Computed values

CdO [Fm-3m], (001) surface, 16.5 Å film by PBEsol → mean distance to the nearest neighbour 2.339 Å, distance between the film's outermost nuclei 14.07 Å, shortest distance between two atoms 2.328 Å
TiCrCN [R3m], (11-20) surface, 8.9 Å film by PBEsol (remark: not the ground state) → mean distance to the nearest neighbour 1.914 Å, distance between the film's outermost nuclei 7.455 Å, shortest distance between two atoms 1.762 Å
rhombohedral cobalt aluminide(10-10) surface [R-3m, rhombohedral], 5.5 Å film by PBE → mean distance to the nearest neighbour 2.399 Å, distance between the film's outermost nuclei 4.697 Å, shortest distance between two atoms 2.351 Å
anatase titanium dioxide(1 1 0) surface, 6.7 Å film by PBEsol → mean distance to the nearest neighbour 1.839 Å, distance between the film's outermost nuclei 5.564 Å, shortest distance between two atoms 1.779 Å